Within r2SCAN, an In atom (bonded to 6 O; 2.97 Å from the defect) at interstitial H (charge +1; as a hydroxyl; nearest metals Ga at 2.6 Å, Zn at 2.7 Å, In at 2.7 Å, In at 3.0 Å and In at 3.0 Å) in non-crystalline InGaZnO4 formed by cooling at 270 kelvin per picosecond (remark: not checked against measurements; a learned potential made the glass; includes a lasting rearrangement of the glass; without the cell's charged background, about 0.2 eV higher per unit of positive charge; with the core hole its sign may differ) is found to have an initial-state In 1s core-level binding energy shift relative to the In average in the defect-free film of 0.31 eV and an initial-state chemical shift of the In 1s XPS binding energy from the same atom's defect-free value of -0.03 eV.
Within r2SCAN, Ir replacing Al in α-aluminum oxide (R-3c) (net spin 0 μB at charge 0 and 1 μB at charge -1) (remark: the carrier changes its orbital on the way; such barriers missed their lab check, and real ones can be far lower) is found to have a Marcus barrier for electron capture in charge state 0 of 0.01 eV and a Marcus barrier for hole capture in charge state -1 of 2.10 eV.